Simulation summary

DFT (r2SCAN) run on tetragonal La2B12H [I4/mmm, tetragonal], without spin polarization finished: calculated density = 4.63 g/cc, atomisation energy per atom = 6.12 eV/atom, total density of states (TDOS) at EF = 0.104 per eV per atom
VASP (PBEsol with hybrid band edges) run on BP with 35% BAs, doped with 10^18.5 cm⁻³ Si, grown at 700 °C with anion share 0 and 10^−1 bar of hydrogen, annealed at 600 °C finished: log₁₀ of the hole density in cm⁻³ = 18.21, acceptor ionisation energy = 0.0698 eV, log₁₀ of the charge carried by compensating defects in e per cm³ = 17.09, dopant supersaturation = 0.224 eV